Calculated properties

r2SCAN+rVV10 run on F-terminated amorphous Al2O3 (7.2 F nm⁻²), surface Al atom (bonded to F and 3 O; 1.6 Å below the adsorbate-free surface's top heavy atom) beside intact adsorbed EtSH, coverage 0.90 × 10¹⁴ cm⁻² (remark: one small patch, and a learned potential made the glass; the surface is metastable, as it has a lower form; a bond of the surface opens) finished: bonded Al–F distance = 1.65 angstrom, smallest bond length d(Al–O) = 1.77 angstrom, longest Al-O bond distance = 1.86 angstrom